DFT results

4H-SiC (space group P63mc), S on C's site next to a vacancy of Si, 4H polytype, charge -2, on the Si site with 4 C at 1.88 to 1.89 Å and the C site with 4 Si at 1.88 to 1.90 Å, atom: S with 3 Si at 2.17 to 2.19 Å, part of the defect; r2SCAN meta-GGA; QTAIM atomic charge of S in the ground state: -1.44 e
Mg_3 on TiN(111):F, with F in all sites of the next N layer, adsorption only, no surface reaction; r²SCAN+rVV10 (remark: this method missed its lab check; an idealized termination); E(heaped or upright) − E(flat-lying): -0.16 eV
Si2H6 adsorption on OH- and H-covered Ge(100)-2×1, one OH and one H per dimer, all OH on the same side of the row, not dissociated, surface concentration 0.78E14 cm-2; r²SCAN+rVV10 (remark: not checked against measurements; at best metastable, as a reacted form is lower in r2SCAN+rVV10); adsorbate binding energy Eb (more negative = stronger binding): -0.47 eV
zero-bias MIM junction of FE HfO2(111) (Pca2_1) with Ru(0001) on both sides, 6 cation planes thick, hcp Ru strained to fit the film, abrupt single-domain model, polarization counted from cubic fluorite, polarized from bottom to top, with one O vacancy just above cation plane 4 from the bottom (by its place in the cubic fluorite), on a site that is fourfold in the bulk, one per 45 Å², neutral cell, planes counted from the interface that the polarization points away from; r²SCAN+rVV10 (remark: not checked against measurements); out-of-plane polar displacement of cations relative to anions in cation layer 1: 0.15 Å; out-of-plane polar displacement of cations relative to anions in cation layer 2: 0.18 Å; out-of-plane polar displacement of cations relative to anions in cation layer 3: 0.18 Å; out-of-plane polar displacement of cations relative to anions in cation layer 4: 0.18 Å; out-of-plane polar displacement of cations relative to anions in cation layer 5: 0.19 Å; out-of-plane polar displacement of cations relative to anions in cation layer 6: 0.24 Å
LaF3(0001) surface, reaction La* + 3 F* + 3 CF3COOH(g) → La vacancy + La(CF3COO)3(g) + 3 HF(g) at a top La atom (originally bonded to 9 F), surface area of 1.33 nm² per cell; HSE06-D3(BJ)//r²SCAN+rVV10 (remark: r2SCAN+rVV10 missed its lab check on which materials etch); overall energy of reaction per atom etched: 5.43 eV
In grain-boundary diffusion in fcc Rh along the Σ5 (310)[001] symmetric tilt boundary; r2SCAN meta-GGA (remark: this method missed its lab check); solute segregation energy from the preferred site in bulk rhodium (negative for binding): -0.68 eV
reaction Cu(Cp)* + O* → Cu(cyclo[CCHCHCHCH])* + OH* on Cu(111); harmonic transition-state theory on RPBE//rev-vdW-DF2 (remark: an adsorbate's ring lies on the surface, and has nearly left its metal); log₁₀(k_−1/s⁻¹), reverse step, per site with θ = 1 for each reacting adsorbate, T = 300 °C: 8.2
Al3O3N (amorphous), reaction Al-O + H2 → Al-H + H-O of one molecule with one Al-O bond, for a single 1.74 Å bond selected for its low transition-state energy, attacked Al coordinated by 3 O and 1 N, leaving O by 3 Al at 117° and 126° to that bond; transition-state theory on r²SCAN+rVV10 (remark: not checked against measurements; a learned potential made the glass; may be several orders of magnitude too high; the search is unsure in glasses with a metal; the attacked bond doesn't fully break; no tunnelling or back reaction); lg k at 25 °C (rate constant k in s⁻¹, reactant molecule already beside the bond): 1.2; reaction rate per bond at 25 °C in equilibrium with a gas reservoir at 1 bar (log10 of the value in s⁻¹): -16.6